HSE06 hybrid DFT run on Cs2 O3 Pb2 (I213) finished: calculated band gap = 2.46 eV